Simulation summary

BaZnPF (space group P4/nmm); r²SCAN; high-frequency dielectric constant: 6.39; lowest optical phonon frequency ω$_{opt}$(Γ): 72 cm⁻¹; maximum phonon frequency ω$_{max}$ at Γ (with NAC): 366 cm⁻¹; lowest polar phonon frequency: 100 cm⁻¹; Δn(0): 0.59
ScAuSe$_{2}$ (space group R$\bar{3}$m, no. 166); r²SCAN; high-frequency dielectric constant: 7.90
ZnBeSe$_{4}$C$_{4}$N$_{4}$ (space group P2$_{1}$, no. 4); r²SCAN; high-frequency dielectric constant: 3.08; lowest optical phonon frequency ω$_{opt}$(Γ): 28 cm⁻¹; maximum phonon frequency ω$_{max}$ at Γ (with NAC): 2213 cm⁻¹
SiTeO$_{4}$ (space group Pnma, no. 62); HSE06; high-frequency dielectric constant: 2.97; lowest optical phonon frequency ω$_{opt}$(Γ): 47 cm⁻¹; maximum phonon frequency ω$_{max}$ at Γ (with NAC): 1101 cm⁻¹
V$_{2}$LiNaO$_{6}$ (space group C2/c, no. 15); r²SCAN; high-frequency dielectric constant: 3.45; lowest optical phonon frequency: 76 cm⁻¹; maximum phonon frequency ω$_{max}$ at Γ (with NAC): 1022 cm⁻¹; negative-permittivity bandwidth in the 770–1250 cm⁻¹ range: 0 cm⁻¹
MgPb$_{2}$F$_{6}$ (space group Aea2, no. 41); r²SCAN; high-frequency dielectric constant: 3.09; lowest optical phonon frequency ω$_{opt}$(Γ): -40 cm⁻¹; maximum phonon frequency ω$_{max}$ at Γ (with NAC): 542 cm⁻¹
RbNaTiTe3 (space group Cmcm); r²SCAN; high-frequency dielectric constant: 6.69
RbOH·H$_{2}$O (space group Cm, no. 8); r²SCAN; high-frequency dielectric constant: 2.30; lowest optical phonon frequency ω$_{opt}$(Γ): 111 cm⁻¹; maximum phonon frequency ω$_{max}$ at Γ (with NAC): 3593 cm⁻¹
CsYZnTe3 (space group Cmcm); r²SCAN; high-frequency dielectric constant: 6.07
BeCsP (space group C2/m, no. 12); r²SCAN; high-frequency dielectric constant: 5.17; lowest optical phonon frequency ω$_{opt}$(Γ): 37 cm⁻¹; maximum phonon frequency ω$_{max}$ at Γ (with NAC): 679 cm⁻¹
marcasite-type FeP2 (space group Pnnm); GGA-PBEsol; high-frequency dielectric constant: 22.04; lowest optical phonon frequency ω$_{opt}$(Γ): 210 cm⁻¹; maximum phonon frequency ω$_{max}$ at Γ (with NAC): 507 cm⁻¹; mean Born effective charge Z* of iron: -6.29 e; highest principal index of refraction: 5.07
Te$_{6}$O$_{11}$Cl$_{2}$ (space group P2$_{1}$, no. 4); r²SCAN; high-frequency dielectric constant: 4.60
Be(N3)Cl (space group C2/m); r²SCAN; high-frequency dielectric constant: 2.81
PdAg$_{2}$I$_{6}$ (space group C2/m, no. 12); r²SCAN; high-frequency dielectric constant: 9.10
Sr$_{4}$As$_{2}$O (space group I4/mmm, no. 139); r²SCAN; high-frequency dielectric constant: 6.70; lowest optical phonon frequency ω$_{opt}$(Γ): 50 cm⁻¹; maximum phonon frequency ω$_{max}$ at Γ (with NAC): 395 cm⁻¹; mean polar phonon frequency: 60 cm⁻¹
NdAgTi2O6 (space group R32); r²SCAN; high-frequency dielectric constant: 6.61; lowest optical phonon frequency: -107 cm⁻¹; maximum phonon frequency ω$_{max}$ at Γ (with NAC): 816 cm⁻¹; highest principal index of refraction: 2.59; largest principal component of the Born dynamical charge on titanium: 7.16 e